Q: What does DFT (LDA) give for Hf₀.₅Zr₀.₅O₂ (polar orthorhombic Pca2₁) doped with Sr on 3.12% of the cation sublattice and charge-balanced by vacancies on 1.56% of O sites ((111) film, -2% biaxial strain, Zr₁₆Hf₁₅SrO₆₃ SQS cell, homogeneous polarization switching with polar and spacer layers interchanged) (remark: the same calculation in r2SCAN+rVV10 missed its lab check; real films switch at far lower fields)?
A: The intrinsic Ec from the steepest slope of the path (forward) is 8.6 MV/cm and the intrinsic coercive field from the maximum slope of the switching path, backward is 4.7 MV/cm.

Q: What does DFT-PBEsol give for wurtzite Al0.75Sc0.25N with Be on 2.08% of the cation sites and O on 2.08% of the anion sites (stress-free, one quasi-random Al35Sc12BeN47O cell, uniform polarization reversal through the layered hexagonal structure) (remark: the same calculation in r2SCAN+rVV10 missed its lab check; real films switch at far lower fields)?
A: The intrinsic Ec from the steepest slope of the path (forward) is 13.4 MV/cm and the intrinsic coercive field from the maximum slope of the switching path, backward is 12.9 MV/cm.